At the r²SCAN+rVV10 level, CaLa2Bi9 (P4/mmm) shows a Bi 6p-band center vs. E_F (occupied states) of -2.75 eV. At the r2SCAN level, ZnAl2 (I4/mmm) shows a computed energy gap of 0.0 eV. At the r2SCAN level, AcCmN2 (R-3m) shows an optical dielectric constant (real part, 633 nm) of 6.4 and an ε″(633 nm) of 4.9. At the r²SCAN+rVV10 level, C6H4BrNO2 (P21/c) shows a distance between the nearest hydrogen and oxygen atoms of 1.02 Å, a distance between the nearest carbon and hydrogen atoms of 1.08 Å, a distance between the nearest carbon and oxygen atoms of 1.22 Å, a distance between the nearest carbon and nitrogen atoms of 1.33 Å, a first-neighbor distance r(C–C) of 1.38 Å and a distance between the nearest carbon and bromine atoms of 1.89 Å. According to r²SCAN+rVV10, C9H19AlN2 (Pmmn) has an energy separation between the two highest valence bands of 0.27 eV. At the r2SCAN level, SrCa2LaCu (P4/mmm) shows a distance between the nearest lanthanum and copper atoms of 2.79 Å, a distance between the nearest calcium and copper atoms of 2.94 Å and a distance between the nearest strontium and calcium atoms of 4.06 Å. At the r2SCAN level, KZnB3O6 (P-1) shows an incompressibility of 47 GPa. At the r²SCAN+rVV10 level, BaAl2Sb2 (R-3m) shows a DOS at the Fermi level of 0.028 per eV per atom. At the r2SCAN level, Y5Sc3As8 (R-3m) shows a stiffness coefficient c11 of 158 GPa, a stiffness coefficient c12 of 42.3 GPa, a stiffness coefficient c13 of 53.5 GPa, a stiffness coefficient c33 of 146 GPa, a stiffness coefficient c44 of 69.1 GPa and a stiffness coefficient c14 of -16.2 GPa. At the r2SCAN level, CuAlCr4S8 (F-43m) shows a density of states effective mass for electrons of 0.77 m₀, an effective density of states at the conduction band edge at 300 K of 1.7e+19 per cm³, an E(next same-spin CB) − E(lowest CB) of 0.24 eV, a hole effective mass m_h* of 2.9 m₀, a valence-band density-of-states effective mass of 6.3 m₀ and a VB effective density of states at 300 K of 4e+20 per cm³. At the r²SCAN+rVV10 level, ReBr2Cl3 (P-1) shows a Re spin moment magnitude (with SOC) of 1.15 μ_B and a total spin magnetic moment with spin-orbit coupling of 1.93 μB per formula unit. According to r²SCAN+rVV10, FeTa2S5 (Cmcm) has a computed fundamental gap including spin–orbit effects of 0.00 eV. According to r2SCAN, Y3CoC4 (P-1) has a DOS at the Fermi level of 0.25 per eV per atom. At the r2SCAN level, RaFeN3 (Cmcm) shows a density of states effective mass for electrons of 1.6 m₀, an effective density of states at the conduction band edge at 300 K of 5.2e+19 per cm³, an E(next same-spin CB) − E(lowest CB) of 0.46 eV, a hole effective mass m_h* of 3.4 m₀, a valence-band density-of-states effective mass of 8.6 m₀ and a VB effective density of states at 300 K of 6.4e+20 per cm³. According to r2SCAN, W2Ni3Ir4 (C2/m) has an imaginary part of the dielectric constant due to interband transitions at 3 eV of 31 and an imaginary part of the dielectric constant due to interband transitions at 5 eV of 10. According to r2SCAN, La3Mg7Sn4 (C2/m) (remark: metallic, and in good metals electrons carry most of the heat) has a Pugh's ratio B/G of 1.49, a speed of sound (longitudinal) of 4.49 km/s, a v_t of 2.67 km/s, an average speed of sound of 2.96 km/s, a Debye temperature of 297 K and a minimal lattice thermal conductivity (k_min) of 0.62 W m⁻¹ K⁻¹.